| Compound | Case | Functional | Remark | log10 of the net rate per site in s⁻¹ at 250 °C, for this reaction in the absence of competing ones | log10 of the net rate per site in s⁻¹ at 400 °C, for this reaction in the absence of competing ones | log10 of the net rate per site in s⁻¹ at 550 °C, for this reaction in the absence of competing ones |
|---|---|---|---|---|---|---|
| amorphous SiO2 with 4.1 OH per nm² | reaction [C6H6N]* + MoO2Cl2 → Cl* + [C6H6N]MoO2Cl at a full inhibitor layer of aniline (bound by aniline + OH* → C6H6N* + H2O; 3.4 per nm²), less one molecule per cell,, 1.45 nm² cell, gas at 10 Pa | transition-state theory on r2SCAN+rVV10 | not checked against measurements; one patch of a glass that a learned potential made; the slab has a lower form; with estimated vibrations | -9.3 | -7.3 | -5.9 |